| Compound | System | Method | Remark | log10 of the equilibrium fractional coverage by the intact molecule at 250 °C, ignoring reactions |
|---|---|---|---|---|
| bare copper(111) | MoOCl4 adsorbed, 0.88 nm² supercell, gas pressure 10 Pa | transition-state theory on optB88-vdW//r2SCAN+rVV10 | not checked against measurements | 0.0 |
| amorphous SiO2 with 4.1 OH/nm² | tricarbonyl(2,3-dimethylbutadiene)ruthenium adsorbed on a full inhibitor layer of (dimethylamino)trimethylsilane (bound by SiMe3(NMe2) + H* → SiC3H9* + C2H7N; 2.8 per nm²), 1.45 nm² supercell, gas pressure 10 Pa | transition-state theory on r2SCAN+rVV10 | not checked against measurements; one patch of a glass that a learned potential made; the slab has a lower form; with estimated vibrations | -10.0 |
| amorphous InGaZnO4 with 6.9 OH/nm² | butanethiol adsorbed, 1.16 nm² supercell, gas pressure 10 Pa | transition-state theory on r2SCAN+rVV10 | not checked against measurements; one patch of a glass that a learned potential made; the slab has a lower form | -5.0 |
| bare TiN(100) | tetrakis(dimethylamido)hafnium adsorbed on a full inhibitor layer of butylphosphonic acid (bound by BuPO3H2 → PC4H10O3* + ½ H2; 5.6 per nm²), less one molecule per cell,, 1.78 nm² cell, gas at 10 Pa | transition-state theory on rev-vdW-DF2//r2SCAN+rVV10 | not checked against measurements; with estimated vibrations | -11.2 |